Computed values

Within HSE06 hybrid DFT, an O monovacancy near the interface of Al2O3-capped, As-terminated GaAs(001) (interface 1 (upper GaAs(001), As-terminated, against Al2O3) + 5.9 Å into a-Al2O3, site with 3 bonded Al) (remark: one site in one model; one charge is only metastable; includes a wider rearrangement of the stack; not converged with the cell's size; a lower structure may be missing; this method missed its lab check) is found to have a transition level above valence band of GaAs (+2/0) of -0.59 eV, a transition level below conduction band of GaAs (+2/0) of 1.84 eV, a transition level above valence band of amorphous Al2O3 (+2/0) of 3.29 eV and a transition level below conduction band of amorphous Al2O3 (+2/0) of 2.14 eV.